bare Rh(111), surface Rh atom (bonded to 9 Rh, and to C and 2 Co of the adsorbate; level with the adsorbate-free surface's top heavy atom) beside reacted dicobalt hexacarbonyl tert-butylacetylene (split into C10H10Co2O4 (on Rh) and 2 × CO (on Rh)), coverage 1.01 per nm² / RPBE ΔSCF on r²SCAN+rVV10 geometries (remark: its lab check passed, but had no case like this; other products may be lower) / binding energy of the Rh 3d5/2 photoemission line (zero at the Fermi level, calibrated using one measured line) 307.28 eV / Rh 3d5/2 CLS relative to the substrate component 0.06 eV
aluminum oxide (Al2O3) in R-3c, corundum structure, equibiaxial tensile strain in the (10-10) plane, out-of-plane stress relaxed / r²SCAN / initial biaxial modulus 544 GPa
Cu(111) with no preadsorbed species, band of the twist of CH2 bonded to C and S (mixed with the rock of CH3 bonded to C; the lower in wavenumber of 2 such; one mode per cell) at the reacting site after the step EtSH → SEt* + H* (EtSH dissociates at a bond to H), supercell cross-section 0.9 nm² / r²SCAN+rVV10 (remark: such values missed their lab check in r2SCAN+rVV10; the product may have lower forms) / band position (harmonic approximation) 1010 cm^-1 / harmonic frequency with H replaced by D 752 cm^-1
amorphous In-Ga-Zn oxide (In:Ga:Zn = 2:1:2), In atom (neighbours O at 2.09, 2.12, 2.13, 2.21, 2.23 and 2.46 Å; nearest metal Zn at 2.88 Å; 5.36 Å from the defect) at an O vacancy holding one H (charge 0; as H on metal; the missing O was bonded to 2 In and 1 Ga; nearest metals Ga at 1.6 Å, In at 1.8 Å, In at 3.2 Å, Ga at 3.2 Å and Zn at 3.5 Å) / LAK on r²SCAN geometries (remark: not checked against measurements; a learned potential made the glass; the isotropic part lacks core polarization; this form is never the stable one in HSE06) / ¹¹⁵In isotropic hyperfine coupling constant 50.7 MHz / ¹¹⁵In hyperfine interaction along the principal axis of weakest coupling 49.1 MHz / ¹¹⁵In A-tensor principal value (middle by absolute value) 49.2 MHz / ¹¹⁵In HFCC (largest-magnitude principal component) 53.8 MHz
otherwise clean Si(001)-2×1, strained by −3.0% in its plane, reaction BH2* → BH* + H* (decomposition of an adsorbed fragment; the group's H moves to a surface Si atom that is three or more bonds from its site, and its B atom bonds to a surface Si atom that is two bonds from its site) at the two atoms of one dimer (Si-BH2 and Si-H), 2.22 nm² cell / r²SCAN+rVV10 (remark: not checked against measurements; a state with two lone dangling bonds may have a lower, spin-polarized form; the surface rearranged as it relaxed) / E_rxn -0.48 eV
the gas-phase dissociation Si(NH2) → Si + NH2 / CCSD(T)//ωB97X-D3(BJ) (remark: not checked against measurements) / D_0 4.34 eV
the gas-phase dissociation Si(tBu)Cl2 → Si(tBu)Cl + Cl / ωB97M-V//ωB97X-D3(BJ) (remark: not checked against measurements) / D_0 3.35 eV
elementary step Al(CH2CHCH2)Cl2* → AlCl2* + CH2CHCH2* on CoAl(110) with mixed Al/Co termination / r²SCAN+rVV10//rev-vdW-DF2 (remark: the same calculation in rev-vdW-DF2 missed its lab check; the saddle has no imaginary mode on a rigid slab; the slab's lower magnetic state isn't used) / forward barrier Ea,fwd, referenced to the adsorbed reactant 0.01 eV / transition-state energy referenced to the vapor-phase reactant -3.28 eV